Calculated properties

With r2SCAN+rVV10, we obtain for a surface Ta atom (bonded to H and 10 Ta; level with the adsorbate-free surface's top heavy atom; one of 2 alike) beside the adsorbed product of the step Et* → CH2=CH2* + H* (earlier: Et is adsorbed alone) on clean Ta(110) (adsorption density 0.81 nm⁻²) (remark: the product may have lower forms) an internuclear distance of the tantalum-hydrogen bond of 1.98 Å, a d_min(Ta–Ta) of 2.76 Å and a longest Ta-Ta bond distance of 3.34 Å.

Calculations on SiH3 adsorbed on Mo(321) precovered with 7.2 Br per nm² (1.11 nm² cell) with RPBE//rev-vdW-DF2 (remark: the same calculation in rev-vdW-DF2 missed its lab check on clean surfaces; an adsorbed state may be short-lived) yield an E_form using SiH4 gas and H2 gas as references of -0.66 eV and a change in adsorbate binding energy from the clean surface (positive = weakened, negative = strengthened) of 1.23 eV.

Calculations on an iron dopant on a lanthanum site (FeLa) in A-La2O3 (net magnetization 6 μB (q = +1), 5 μB (q = 0)) with r2SCAN + one-dimensional multiphonon theory with HSE06 coupling (remark: the spin is unsure; the host also self-traps holes; from an extrapolated curve; such values missed their lab check badly, and real capture can be far faster) yield a direct multiphonon-emission cross section for valence-band hole capture at room temperature, q = 0 of 1.1e-17 cm².

Calculations on the reaction Rh(acac)(cod)* → Rh(acac)* + cod* on Rh(111) precovered with 5.1 O per nm² (1.57 nm² cell, acac: acetylacetonate, cod: 1,5-cyclooctadiene) with r2SCAN+rVV10//rev-vdW-DF2 (remark: the same calculation in rev-vdW-DF2 missed its lab check on clean surfaces' barriers; the barrier may be far too high, as the path may not begin at the reactant's lowest pose; only an estimate, as no saddle converged; the slab's lower magnetic state isn't used) yield an Ea from the adsorbed reactant of 2.11 eV.

With r2SCAN+rVV10, we obtain for the reaction H* + H* → H2(g) (recombinative desorption; both atoms leave one Si atom) with both atoms from the first of two neighbouring top atoms that aren't dimerised (SiH-H and SiH-H) on biaxially strained H-covered Si(001)-(2×1), ε = −1.5% (surface supercell of 2.29 nm²) a zero-point energy correction to the activation energy of -0.06 eV.

With binary-encounter-Bethe (BEB) theory on G0W0 levels//ωB97X-D3(BJ), we obtain for gaseous SiHMeCl2 (name: dichloro(methyl)silane) (remark: not checked against measurements) a σ_ion (total, electron impact, 12 eV) of 0.0618 Å², a σ_ion (total, electron impact, 15 eV) of 1.46 Å², a σ_ion (total, electron impact, 20 eV) of 4.76 Å², a σ_ion (total, electron impact, 30 eV) of 9.26 Å², a σ_ion (total, electron impact, 50 eV) of 12.7 Å² and a σ_ion (total, electron impact, 70 eV) of 13.2 Å².

With rev-vdW-DF2//r2SCAN+rVV10, we obtain for the reaction O-H* + Hf(NMe2)4 → O-Hf(NMe2)3* + HNMe2 (first ligand exchange) on hydroxylated β-Ga2O3(010) with 5.8 terminal and 5.8 bridging OH/nm² (surface supercell of 1.37 nm²) (remark: r2SCAN+rVV10 missed its lab check on barriers; a barrierless path may exist; a lower path may exist; a surface atom is also pulled from its site; other bonds change too; the path ends above the lowest product, and the step's own rise may be far lower) a max(Ej − Ei) over all states i and later states j of the reaction path, including the desorbed state of 0.82 eV.

With r2SCAN ΔSCF on r2SCAN+rVV10 geometries, we obtain for a P atom (in C4H12N2P; bonded to 2 N, and to O of the surface) of the adsorbed product of the step O-H* + P(NMe2)3 → O-P(NMe2)2* + HNMe2 on α-cristobalite SiO2(101) with 4.9 single silanols per nm² (coverage 0.61 per nm²) (remark: not checked against measurements; the product may have lower forms) a core-level P 2p3/2 binding-energy shift (relative to P bonded to 3 N in gaseous P(NMe2)3) of 1.43 eV, an initial-state part of the P 2p3/2 shift (relative to P bonded to 3 N in gaseous P(NMe2)3) of 1.96 eV and a final-state (screening) part of the P 2p3/2 shift (relative to P bonded to 3 N in gaseous P(NMe2)3) of -0.53 eV.

Calculations on the reaction Zr(tfac)3* + Htfac(g) → Zr(tfac)4* + H* (on O) (tfac = trifluoroacetylacetonate) at a top Zr atom (originally bonded to 6 O) on bare (-111) surface of monoclinic ZrO2 (cell area 1.33 nm²) with RPBE//r2SCAN+rVV10 (remark: not checked against measurements; a state may be metastable; crowded by its periodic images) yield a reaction energy of the ligand's uptake of -0.07 eV.

Calculations on the sulfur-silicon pair (SN–SiB) in cubic BN (in the q = 0 charge state) with r2SCAN yield a q_Bader(N) for one atom 1.8 Å from the defect center of -2.20 e, an average net Bader charge of 2 nitrogen atoms at a distance of 2.0 Å from the defect centre of -2.27 e, an average net Bader charge of 2 boron atoms at a distance of 2.3 Å from the defect centre of 2.12 e, a q_Bader(B) for one atom 2.4 Å from the defect center of 2.12 e, an average net Bader charge of 2 boron atoms at a distance of 2.6 Å from the defect centre of 2.21 e and an average net Bader charge of 2 nitrogen atoms at a distance of 2.9 Å from the defect centre of -2.18 e.

Calculations on the fluorine-nitrogen pair (FS–NS) in 2H-MoS2 (P63/mmc) (2H polytype, at the measured lattice, charge -1, Cs symmetry, atom: the defect's F, with 3 Mo and 1 N as neighbours) with r2SCAN yield a single-atom spring constant k_max along the stiffest direction with all other atoms clamped of 10.5 eV/Å², a second-largest eigenvalue of the single-atom Hessian (all other atoms frozen) of 4.32 eV/Å² and a lowest eigenvalue of the single-atom Hessian (all other atoms frozen) of 3.58 eV/Å².

With RPBE//rev-vdW-DF2, we obtain for the reaction NH3* → NH2* + H* on Al-terminated D023-ZrAl3(110) an Ea from the adsorbed reactant of 1.10 eV and a transition-state level on the energy profile, with the gas-phase reactant as zero of 0.49 eV.